Tl(0001) on Na2O(111) (antifluorite structure) by r²SCAN+rVV10 → interfacial separation 2.71 angstrom
rutile-type SnO2(110)–Re(0001) interface by r²SCAN+rVV10 → interfacial separation 1.80 angstrom
Ca(111) on LiF(001) (rock salt structure) by r²SCAN+rVV10 → interfacial separation 2.77 angstrom
Al-terminated γ-LiAlO2-type LiAlO2(101)–Ba(110) interface by r²SCAN+rVV10 → interfacial separation 1.38 angstrom
ZrO2(110) (polar orthorhombic hafnia type)–Ag(111) interface by r²SCAN+rVV10 → interfacial separation 2.33 angstrom
Sb(0001) on SrHfO3(001) (orthorhombic perovskite structure) by r²SCAN+rVV10 → interfacial separation 1.94 angstrom
rock salt-type KCl(001)–Ce(001) interface by r²SCAN+rVV10 → interfacial separation 3.18 angstrom
lithiophosphate-type Li3PO4(010)–Ag(001) interface by r²SCAN+rVV10 → interfacial separation 2.56 angstrom
Ba(110) on Sc2O3(110) (bixbyite structure) by r²SCAN+rVV10 → interfacial separation 2.25 angstrom
β-NaFeO2-type LiGaO2(100)–Cu(111) interface by r²SCAN+rVV10 → interfacial separation 2.04 angstrom
Ir(111) on Sn-ended CaSnO3(010) (orthorhombic perovskite structure) by r²SCAN+rVV10 → interfacial separation 2.02 angstrom
HfO2(001) (tetragonal zirconia type)–Sn(100) interface by r²SCAN+rVV10 → interfacial separation 2.58 angstrom
orthorhombic perovskite-type LaScO3(100)–Au(111) interface by r²SCAN+rVV10 → interfacial separation 2.14 angstrom
rock salt-type LiCl(001)–Cr(110) interface by r²SCAN+rVV10 → interfacial separation 2.40 angstrom
rhombohedral oxyfluoride-type YOF(0001)–Al(111) interface by r²SCAN+rVV10 → interfacial separation 2.25 angstrom